formula & space group & case & functional & remark & surface energy per unit area [J m-2] \\
\hline
hexagonal HfN (hafnium(III) nitride) & P6$_{3}$/mmc & (11$\bar{2}$0) surface, 4.7 Å thick & HSE & doubtful: it includes the strain energy of another functional's geometry & 2.6 \\